At the HSE06 on r2SCAN geometries level, an O atom (bonded to 3 In and 1 Zn; 3.19 Å from the defect) at an O vacancy holding two H (charge +2; as one H on metal and a hydroxyl; the missing O was bonded to 3 In; nearest metals In at 2.0 Å, In at 2.1 Å, In at 2.3 Å, Zn at 3.4 Å and In at 3.6 Å) in amorphous In-Zn oxide (In:Zn = 5:1) (remark: such values missed their lab check; a learned potential made the glass) shows a C_Q(¹⁷O) of -3.22 MHz.
At the r2SCAN molecular dynamics level, a recoiling Si atom in Si2N2O (sinoite structure, axes c < b < a, bonded to 3 N and 1 O, 200-atom cell at 0 K, kicked along [-0.32 1 -0.84], 36° from pointing at a bonded neighbour, on a line that passes 1.0 Å from the O atom 3.6 Å ahead, one trajectory after a recoil of 61.6 eV) shows a potential energy increase ΔU with respect to the ideal lattice after 3.29 fs of 9.23 eV, a potential energy increase ΔU with respect to the ideal lattice after 4.99 fs of 14.51 eV, a potential energy increase ΔU with respect to the ideal lattice after 7.5 fs of 14.51 eV, a potential energy increase ΔU with respect to the ideal lattice after 10.95 fs of 19.41 eV, a potential energy increase ΔU with respect to the ideal lattice after 16.13 fs of 24.96 eV and a potential energy increase ΔU with respect to the ideal lattice after 25.22 fs of 32.72 eV.
At the DFT-r2SCAN level, diffusion of the pair of substitutional Cl and a vacancy on Al sites along the Σ5 (310)[001] symmetric tilt grain boundary in L12 Al3Sc (remark: not checked against measurements; may depend on the cell's width) shows a diffusion barrier along [1-30] of 2.35 eV, an excess migration barrier over bulk for the easiest direction of -0.04 eV and a migration barrier in the easiest direction minus the bulk's, plus the segregation energy of -2.51 eV.
According to r2SCAN on r2SCAN+rVV10 geometries, a free-standing (101) slab of tetragonal (P42/nmc) HfO2 with 6 cation layers (indexed on a 3.6 × 3.6 × 5.2 Å cell, with 2 H2O taken up on each face, doped with 2 La for Hf and 1 O vacancy per 45 Å² cell, dopants in the middle layers) (remark: not checked against measurements; the doped film is only metastable; sensitive to the arrangement of H; its sign can depend on which middle layer the dopants took) has a change in vacuum level difference upon doping (initially higher-E_vac face minus initially lower-E_vac face) of -0.64 eV.